AlRu (#221), solute Ni atoms, rich conditions defined by equilibrium with the elemental solids or by vacancy formation energies falling to zero, other intermetallic or compound phases disregarded by RPBE on r2SCAN geometries (remark: the same calculation in r2SCAN missed its lab check) -> equilibrium Ea for Ru-vacancy-assisted diffusion from the ground-state site, Ru-rich 3.70 eV, equilibrium Ea for Ru-vacancy-assisted diffusion from the ground-state site, Al-rich 2.43 eV
TiRu (#221), solute Cu atoms, rich conditions defined by equilibrium with the elemental solids or by vacancy formation energies falling to zero, other intermetallic or compound phases disregarded by optB86b-vdW on r2SCAN geometries (remark: the same calculation in r2SCAN missed its lab check; this route is in doubt) -> equilibrium Ea for Ru-vacancy-assisted diffusion from the ground-state site, Ru-rich 7.96 eV, equilibrium Ea for Ru-vacancy-assisted diffusion from the ground-state site, Ti-rich 4.97 eV